Simulation summary

r2SCAN run on vacant O site near the boundary between non-crystalline HfO2 and non-crystalline InGaZnO4, 0.1 Å into the amorphous InGaZnO4 from interface 2, total charge 0, reaction: the O vacancy + H2 → 2 H on its cations (remark: one path at one site in one model; not checked against measurements) finished: transition-state energy relative to the isolated neutral site and gas-phase H2 = 0.80 eV, FS energy referenced to the separated reactants, neutral site and gas-phase H2 = 0.39 eV
scalar-relativistic r2SCAN run on Sn + Te system (two neutral atoms in free space), lowest electronic state found, unrestricted calculation finished: ⟨S²⟩ at 0.35 Å = 0.00, ⟨S²⟩ at 0.4 Å = 0.00, ⟨S²⟩ at 0.45 Å = 0.00, ⟨S²⟩ at 0.5 Å = 0.00, ⟨S²⟩ at 0.6 Å = 2.86, ⟨S²⟩ at 0.7 Å = 6.01
r2SCAN+rVV10//rev-vdW-DF2 run on reaction Al(Me-amd)I* → Al(Me-amd)* + I* on Al-terminated θ-CuAl2(001), Me-amd: N,N'-dimethylacetamidinate (remark: the same calculation in rev-vdW-DF2 missed its lab check) finished: activation barrier relative to the adsorbed reactant = 0.48 eV
r2SCAN+rVV10 run on TiO2 (anatase, 8 f.u. cell, 1 Te in place of Ti), under stress-free conditions (remark: this method missed its lab check; these methods wrongly put other TiO2 phases below rutile) finished: total energy referenced to the rutile polymorph = 38.4 meV per formula unit
optB88-vdW//rev-vdW-DF2 run on the reaction WOF2* → WOF* + F* on W(110) (remark: the same calculation in rev-vdW-DF2 missed its lab check) finished: activation barrier relative to the adsorbed reactant = 0.16 eV, transition-state energy relative to the gas-phase reactant = -4.45 eV
B2GP-PLYP-D3(BJ)//ωB97X-D3(BJ) run on gaseous IrBr, name: iridium monobromide (remark: not checked against measurements) finished: vertical ionization energy = 8.88 eV, ionization energy (adiabatic) = 8.84 eV
PBEsol + Landauer transport run on boundary in a bicrystal of MnP-type NiSi twinned on (101) (remark: the same calculation in r2SCAN missed its lab check on pure metals' clean boundaries; a lower structure may exist) finished: Sharvin-corrected specific resistance = 1.58 fΩ m², 1 − T̄ (T̄ = mean electron transmission probability) = 49.9 %, Landauer conductance per unit cross-sectional area = 0.3168 ×10¹⁵ S/m²
HISS + transition-state theory with r2SCAN prefactors run on interstitial H in amorphous In-Zn oxide (In:Zn = 1:2), 156-atom sample no. 3 (remark: a learned potential made the glass; the activation energy is too high, to judge by measurements; the highest saddle's energy is only estimated) finished: base-10 logarithm of the defect diffusivity in cm²/s at 100 °C in the +1 charge state = -20.0, base-10 logarithm of the defect diffusivity in cm²/s at 200 °C in the +1 charge state = -16.0, base-10 logarithm of the defect diffusivity in cm²/s at 300 °C in the +1 charge state = -13.3, base-10 logarithm of the defect diffusivity in cm²/s at 400 °C in the +1 charge state = -11.4